{"formula": "third intermediate in the aqueous cleavage of the Y-O bond of Y(OH)2(H2O)-OSi(OH)3 (a cluster model of a silicate of Y) by H2O2 (keeping its O-O bond)", "case": "3 further explicit waters, etchant at 1 mol/L, a path on which the metal first binds the new group; at this point: with the bond whole and a new group other than water on the metal", "xc": "B3LYP-D4/C-PCM", "Y–O distance to the leaving group [Å]": 2.460}
{"formula": "second transition state of attack by aqueous HF with H3O⁺ on the Y2O3 model cluster Y(OH)2(H2O)-OY(OH)2(H2O) (Y–O cleavage pathway)", "case": "3 further explicit waters, etchant at 1 mol/L, its parts already together, a path on which the metal first binds the new group; at this point: 2 H transfers", "xc": "B3LYP-D4/C-PCM", "Y–O distance to the leaving group [Å]": 2.490, "imaginary frequency magnitude [cm-1]": 718}
{"formula": "the second transition state in the aqueous cleavage of the Y-O bond of YCl2(H2O)-OY(OH)2(H2O) (a cluster model of Y2O3) by HF2⁻", "case": "3 further explicit waters, etchant at 1 mol/L, a path on which the metal first binds the new group; at this point: Y-F forms", "xc": "B3LYP-D4/C-PCM", "Y–O distance to the leaving group [Å]": 2.257, "imaginary frequency magnitude [cm-1]": 80, "Y-F distance (forming bond) [Å]": 3.308, "bond angle between the attacking and departing groups [deg]": 72}
{"formula": "second intermediate in the aqueous cleavage of the Y-O bond of Y(OH)2(H2O)-OY(OH)2(H2O) (a cluster model of Y2O3) by H2O2 (keeping its O-O bond)", "case": "3 further explicit waters, etchant at 1 mol/L, a path on which the metal first binds the new group; at this point: with the bond whole and a new group other than water on the metal", "xc": "B3LYP-D4/C-PCM", "Y–O distance to the leaving group [Å]": 2.252}
{"formula": "second intermediate in Y–O bond cleavage of YCl2(H2O)-OY(OH)2(H2O) (Y2O3 cluster model) by HCl in water", "case": "3 further explicit waters, etchant at 1 mol/L, its parts already together, a path on which the metal first binds the new group; at this point: with the bond whole and a new group other than water on the metal", "xc": "B3LYP-D4/C-PCM", "Y–O distance to the leaving group [Å]": 2.496}
{"formula": "the second transition state in the aqueous cleavage of the Y-O bond of Y(OH)2(H2O)-OY(OH)2(H2O) (a cluster model of Y2O3) by F⁻", "case": "3 further explicit waters, etchant at 1 mol/L, a path on which the metal first binds the new group; at this point: Y-O breaks", "xc": "B3LYP-D4/C-PCM", "Y–O distance to the leaving group [Å]": 3.160, "imaginary frequency magnitude [cm-1]": 72}
{"formula": "YF2(H2O)-OY(OH)2(H2O) cluster model of Y2O3 at the second transition state of Y–O cleavage by F⁻(aq)", "case": "3 further explicit waters, etchant at 1 mol/L, a path on which the metal first binds the new group; at this point: 2 H transfers", "xc": "B3LYP-D4/C-PCM", "Y–O distance to the leaving group [Å]": 2.440, "imaginary frequency magnitude [cm-1]": 1081}